Computed values

Nb7Ge (#139), +3% uniaxial deformation along [110] / DFT-PBEsol / electronic density of states near the Fermi level (within about 0.2 eV) 1.092 states/eV per atom / strain energy per atom 5.648 meV per atom / σ_uniaxial (tensile > 0) 3.586 GPa